DFT results

At the r2SCAN level, the asymmetric 38.8° grain boundary (-8 -11 10)/(16 -5 -2) (Σ95) in CsCl-type NiAl shows a maximum interstitial hole radius, hole centre to nearest atom centre of 2.02 Å. At the scalar-relativistic r2SCAN level, an isolated He⁰–Ti⁰ atom pair (lowest electronic state found, classical scattering, repulsive part of the potential, He projectile on a stationary Ti target, lab-frame energy) (remark: not checked against measurements) shows a nuclear contribution to the stopping cross section at 108 eV of 19.3 eV Å², a nuclear contribution to the stopping cross section at 325 eV of 26.7 eV Å², a nuclear contribution to the stopping cross section at 1084 eV of 33.2 eV Å² and a nuclear contribution to the stopping cross section at 3251 eV of 31.2 eV Å².